Cl-transfer step from adsorbed Mo(CH3)Cl to the Mo(321) surface, Mo(CH3)Cl* → Mo(CH3)* + Cl* / r²SCAN+rVV10//rev-vdW-DF2 (remark: this method puts whole depositions too far uphill) / reaction energy relative to isolated adsorbed species, without coadsorbate interactions -0.38 eV
CH3C(C)CHC(CH3)CO* dissociation into CH3C(C)CHCCH3* and CO* on Ru(0001) / r²SCAN+rVV10//rev-vdW-DF2 (remark: not checked against measurements) / reaction energy relative to isolated adsorbed species, without coadsorbate interactions -0.23 eV